Within r2SCAN on HSE06 geometries, the point defect Be(Si) in 4H-SiC (4H polytype, charge -1, spin 1/2, on the hexagonal site of Si, about Cs symmetry, nucleus: Si with 4 C at 1.85 to 1.90 Å, 1.85 Å from the atom with the most spin, mean of 2 alike) (remark: the isotropic part lacks core polarization) is found to have a ²⁹Si Fermi contact term of 25.7 MHz and an anisotropic HF interaction constant b for ²⁹Si (defined by A∥ = a + 2b) of 0.75 MHz.
The band of the wag of CH2 bonded to C and Zn (mixed with the rock of CH3 bonded to C; one mode per cell) at the reacting site after the step Hf-O-H* + ZnEt2 → Hf-O-ZnEt* + C2H6 (earlier: HfCl4 binds at O-H and loses Cl as HCl, then H2O replaces the grafted group's Cl with OH, releasing HCl (three times)) on hydroxylated α-cristobalite SiO₂(101) (single silanols, 4.9 OH/nm²) (1.6 nm² surface cell) was studied in PBEsol (remark: not checked against measurements; another conformer than in r2SCAN+rVV10; the product may have lower forms; rough, from few k-points), where its infrared intensity per cell, sum of the two in-plane polarizations equals 10 km/mol.
Within r2SCAN with a full core hole, an O atom (neighbours Ga at 1.84 Å (which has 4 O), Zn at 2.01 Å (4 O), In at 2.11 Å (6 O), In at 2.59 Å (7 O)) in amorphous InGaZnO_x (In/Ga/Zn molar ratio 1/2/1) (defect-free, melt-quenched sample 7, broadened by 1 eV, energy scale aligned to the experimental peak of ZnO) (remark: such values missed their lab check; a learned potential made the glass) is found to have an oxygen K-edge photoabsorption onset (defined by σ reaching 0.25 Mb) of 532.35 eV, a centre of gravity of the oxygen K-edge X-ray absorption spectrum over 528–548 eV of 538.46 eV, a 1st peak energy in O K-XANES (of 2 peaks) of 534.1 eV and an energy position of oxygen K-edge XANES peak 2 of 2 of 537.8 eV.
An ordered monolayer of the thiol C18H38S (R-SH → RS* + ½ H2, R = octadecyl) on pristine Ni(111) was studied in r2SCAN+rVV10 on rev-vdW-DF2 geometries (remark: not checked against measurements; a small difference, which magnifies errors), where its incremental reaction energy per added molecule (3.85 → 4.81 nm⁻², negative if exothermic) equals -3.4 eV and its incremental reaction energy per added molecule (4.81 → 5.50 nm⁻², negative if exothermic) equals -3.3 eV.